DFT results

DFT (PBEsol) gives CrNb₃Zr₂ (R3̄m, #166) a V/N of 18.3 Å^3/atom.

MACE-MPA-0 (machine-learned potential) predicts that β-CuCNS (R3m, #160) (+0.8% uniaxial strain along [11-20]) has an energy relative to the unstrained structure of 0.085 meV per atom and a uniaxial stress (+ tensile, − compressive) of 0.190 GPa.

r2SCAN+rVV10 gives Co₇Ni₂ (Immm, #71) a density of states within about 0.2 eV of the Fermi energy of 0.811 states/eV per atom, a degree of spin polarisation around EF of -67.62 % and a maximum spin magnetic moment on a single atom of 1.971 Bohr magnetons.

DFT (PBEsol) gives Pd₈TeSe (C2, #5) (+1% biaxial strain in the (001) plane) a density of states within about 0.2 eV of the Fermi energy of 0.688 states/eV per atom, an energy relative to the unstrained structure of 1.028 meV per atom and a half-trace of the in-plane stress tensor (compression negative) of 1.050 GPa.